the aqueous cleavage of the In-O bond of In(OH)2(H2O)-OIn(OH)2(H2O) (a cluster model of In2O3) by two HF, 3 further explicit waters, etchant at 1 mol/L, its parts already together, a path on which the metal first binds the new group
functional: ωB97M-V/SMD//B3LYP-D4
remark: this method missed its lab check; the metal has fewer neighbors than in many solids, so may react far more easily than its film; the metal may hold too few waters; ωB97M-V's barriers on metals are below measured ones; forms with a further bridge, which can be much lower, were left out
gas-phase electronic component of the free-energy barrier at 25 °C: 41.9 kJ mol⁻¹
continuum solvation term of the activation Gibbs energy ΔG‡ at 25 °C: 7.5 kJ mol⁻¹
contribution of the zero-point energy change to the free energy of activation at 25 °C: -6.7 kJ mol⁻¹
thermal contribution to the activation enthalpy (excluding zero-point energy) at 25 °C: -1.1 kJ mol⁻¹
-TΔS term in the Gibbs free energy barrier at 25 °C: 0.3 kJ mol⁻¹

amorphous InGaZnO4 of low density (5.53 g/cm³), nearest metal to an H on metal at an O vacancy holding one H (charge +1)
functional: HSE06 ΔSCF on r²SCAN geometries
remark: not checked against measurements; a learned potential made the glass; some sites include a lasting rearrangement of the glass
intersite spread in the chemical shift of the Ga 2p photoelectron binding energy (1σ, restricted to the 14 sites where that atom is Ga): 0.40 eV
intersite spread in the chemical shift of the Zn 2p photoelectron binding energy (1σ, restricted to the 4 sites where that atom is Zn): 0.20 eV

Nb(110) with 3.3 Cl/nm² on the terrace, etch step *NbO + *Cl → NbOCl(g) (the Nb is an adatom, and takes Cl from the terrace), 1.23 nm^2 surface supercell
functional: transition-state theory on RPBE//r²SCAN+rVV10
remark: not checked against measurements; its electronic state is in doubt; the products lie above the transition state
log10 of the rate constant for crossing the barrier (in s⁻¹) at 25 °C: 6.2
log10 of the rate constant for crossing the barrier (in s⁻¹) at 250 °C: 9.0
log10 of the rate constant for crossing the barrier (in s⁻¹) at 600 °C: 10.6

Si at the (11-21)[1-100] symmetric tilt grain boundary of hcp Ru, area per solute atom of 0.84 nm²
functional: PBEsol
remark: the same calculation in r2SCAN missed its lab check
E_seg at the most favorable segregation site, relative to a substitutional site in bulk Ru (negative if bound): -0.77 eV